First-principles data

With HSE06 on r²SCAN+rVV10 geometries, we obtain for an unsupported 8-cation-layer (011) slab cleaved from ferroelectric o-HfO2 (Pca21) (polar axis c, at -1.5% biaxial strain, with 1 × (OH⁻ added on the positive face and H⁺ added on the negative face) per 36 Å² cell) (remark: not checked against measurements; sensitive to the arrangement of H) a vacuum level difference between the polar faces (positive minus negative) of 1.12 eV.
Calculations on an unsupported 8-cation-layer (011) slab cleaved from ferroelectric o-ZrO2 (Pca21) (polar axis c, with 3 HCl taken up on each face per 38 Å² cell) with r²SCAN+rVV10 (remark: not checked against measurements; it may have no barrier to the lower form; some molecules are loosely bound and turn easily; sensitive to the arrangement of H; only metastable) yield a vacuum level difference between the polar faces (positive minus negative) of -1.16 eV.
With r²SCAN+rVV10, we obtain for an unsupported 8-cation-layer (011) slab cleaved from ferroelectric o-Hf0.5Zr0.5O2 (Pca21) (polar axis c, Hf and Zr in alternate planes, with 2 H2O taken up on each face and 1 × (H⁺ taken off on the positive face and H⁺ added on the negative face) per 37 Å² cell) (remark: not checked against measurements; sensitive to the arrangement of H) a vacuum level difference between the polar faces (positive minus negative) of 1.36 eV.